First-principles data

| Crystal | Space group | System | Functional | Remark | Result |
|---|---|---|---|---|---|
| zinc-blende SiGe | F-43m | P on Ge's site next to interstitial H, an ordered alloy, charge 0, atom: Si with 1 P at 2.31 Å and 3 Ge at 2.40 to 2.42 Å, 2.3 Å from the defect | r2SCAN meta-GGA | - | ground-state Bader charge of Si 0.67 e; Bader charge difference Δq of Si (defective minus pristine crystal) 0.32 e |
| β-Si3N4(0001) (6.0 NH2/nm², 6.0 NH/nm²) | - | surface Si atom (bonded to 3 N, and to O of the adsorbate; 1.5 Å below the adsorbate-free surface's top heavy atom) beside reacted O3 (split into O2 (on Si) and H2NO (with NH2 from the slab, with no bond to the surface)), at a coverage of 0.67/nm² | r2SCAN on r2SCAN+rVV10 geometries | other products may be lower | Bader charge on Si in the ground state 3.10 e; atoms-in-molecules (AIM) charge on Si with the core vacancy present and its charge counted 3.12 e |
| clean Si(100)-p(2×2) surface with asymmetric dimers | - | surface Si atom (bonded to 3 Si, and to O of the adsorbate; 0.3 Å below the adsorbate-free surface's top heavy atom) beside reacted WOCl4 (split into Cl2OW (on Si) and 2 × Cl (on Si)), at a coverage of 0.85/nm² | r2SCAN on r2SCAN+rVV10 geometries | other products may be lower | Bader charge on Si in the ground state 0.54 e; atoms-in-molecules (AIM) charge on Si with the core vacancy present and its charge counted -0.21 e |
| low-cristobalite SiO2 (101) facet terminated by single silanols at 4.9/nm² | - | Si atom (in C4H12NSi; bonded to N and 2 C, and to O of the surface) of the adsorbed product of the step O-H* + SiMe2(NMe2)2 → O-SiMe2(NMe2)* + HNMe2, at a coverage of 0.61/nm² | r2SCAN on r2SCAN+rVV10 geometries | the product may have lower forms | Bader charge on Si in the ground state 2.97 e; atoms-in-molecules (AIM) charge on Si with the core vacancy present and its charge counted 2.46 e; Bader electron gain ΔN of the adsorbate in response to core ionization (overestimates the transferred charge) 0.21 |
| bare RuAl (110) substrate | - | Si atom (in C2H6Si; bonded to 2 C, and to 2 Ru of the surface) of reacted SiMe3Cl (split into C2H6Si (on Ru), CH3 (on Ru) and Cl (on Al and Ru)), at a coverage of 1.00/nm² | r2SCAN on r2SCAN+rVV10 geometries | other products may be lower | Bader charge on Si in the ground state 1.83 e; atoms-in-molecules (AIM) charge on Si with the core vacancy present and its charge counted 0.77 e; Bader electron gain ΔN of the adsorbate in response to core ionization (overestimates the transferred charge) 1.41 |
| AlN | P63mc, No. 186 | substitutional Si solute on the N site at the (0001) deformation fault (I2), defect charge of -1 | r2SCAN meta-GGA | - | net atomic charge of Si from Bader analysis, site nearest the fault plane -2.78 e; shortest interatomic distance from Si at the site adjacent to the fault plane (closest site) 2.194 angstrom; Bader charge of Si far from the fault -2.83 e; d_NN(Si) far from the fault 2.191 angstrom |
| 4H-SiC | - | vacancy-P pair (Va_Si–P_Si), 4H polytype, charge -3, on the Si site with 4 C at 1.88 to 1.89 Å and the Si site with 4 C at 1.89 to 1.90 Å | r2SCAN meta-GGA | - | q_Bader(Si) averaged over 2 atoms 3.4 Å from the defect center 2.75 e; Bader charge of one C atom 3.4 Å from the defect center -2.63 e; q_Bader(Si) averaged over 2 atoms 4.0 Å from the defect center 2.75 e |
| Si2N2O | Cmc21, No. 36 | H interstitial (H_i), defect charge of -1 | r2SCAN meta-GGA | - | Bader charge of one Si atom 4.4 Å from the defect center 3.11 e; Bader charge of one Si atom 4.8 Å from the defect center 3.12 e |
| pristine C54 TiSi2(001) | - | surface Si atom (bonded to 3 Si and 4 Ti, and to N of the adsorbate; level with the adsorbate-free surface's top heavy atom) beside intact adsorbed benzotriazole, at a coverage of 0.64/nm² | r2SCAN on r2SCAN+rVV10 geometries | the thin slab distorts; the surface is metastable, as it has a lower form | Bader charge on Si in the ground state 0.16 e; atoms-in-molecules (AIM) charge on Si with the core vacancy present and its charge counted -0.44 e |
| clean NiSi(010) slab (Miller indices referred to the Pnma cell with b shortest) | - | surface Si atom (bonded to 4 Ni and Si, and to Cl of the adsorbate; level with the adsorbate-free surface's top heavy atom) beside intact adsorbed AlMe2Cl, at a coverage of 0.89/nm² | r2SCAN on r2SCAN+rVV10 geometries | the thin slab distorts; the surface is metastable, as it has a lower form; at best metastable, as a reacted form is lower | Bader charge on Si in the ground state 0.66 e; atoms-in-molecules (AIM) charge on Si with the core vacancy present and its charge counted -0.10 e |
| Mo(110), with half a layer of O in threefold hollows (2×1) | - | Si atom (bonded to 4 H) of intact adsorbed SiH4, coverage 0.89 per nm² | r2SCAN on r2SCAN+rVV10 geometries | at best metastable, as a reacted form is lower | Bader charge on Si in the ground state 2.56 e; atoms-in-molecules (AIM) charge on Si with the core vacancy present and its charge counted 1.42 e; Bader electron gain ΔN of the adsorbate in response to core ionization (overestimates the transferred charge) 0.55 |
| Ta2N | P-31m, No. 162 | Si diffusion by exchange with a vacancy, substitutional on the Ta site, paired with V_Ta | r2SCAN meta-GGA | - | QTAIM (Bader) net atomic charge of Si at the saddle point -0.13 e; m_Si at the TS 0.0 Bohr magnetons; relaxation volume ΔV_rel at the transition state -1.9 Å3; shortest Si-N interatomic distance at the saddle point 1.94 angstrom; shortest Si-Ta interatomic distance at the saddle point 2.50 angstrom |
| hydroxylated monoclinic HfO2(-111), with 2.3 terminal OH and 2.3 bridging OH per nm² | - | Si atom (bonded to 3 C and Cl) of intact adsorbed SiMe3Cl, coverage 0.76 per nm² | r2SCAN on r2SCAN+rVV10 geometries | at best metastable, as a reacted form is lower | Bader charge on Si in the ground state 2.79 e; atoms-in-molecules (AIM) charge on Si with the core vacancy present and its charge counted 1.86 e; Bader electron gain ΔN of the adsorbate in response to core ionization (overestimates the transferred charge) 0.10 |
| bare (0001)-oriented ruthenium surface | - | Si atom (bonded to 4 Cl) of intact adsorbed SiCl4, at a coverage of 0.99/nm² | r2SCAN on r2SCAN+rVV10 geometries | at best metastable, as a reacted form is lower | Bader charge on Si in the ground state 2.85 e; atoms-in-molecules (AIM) charge on Si with the core vacancy present and its charge counted 1.86 e; Bader electron gain ΔN of the adsorbate in response to core ionization (overestimates the transferred charge) 0.98 |
| bare CoSi2(111) slab whose topmost trilayer is Si–Co–Si | - | surface Si atom (bonded to 3 Co and 2 Si, and to Al of the adsorbate; level with the adsorbate-free surface's top heavy atom; one of 2 alike) beside reacted AlMe2Cl (split into CH3AlCl (on Co and Si) and CH3 (on Si)), at a coverage of 0.91/nm² | r2SCAN on r2SCAN+rVV10 geometries | other products may be lower | Bader charge on Si in the ground state 0.28 e; atoms-in-molecules (AIM) charge on Si with the core vacancy present and its charge counted -0.59 e |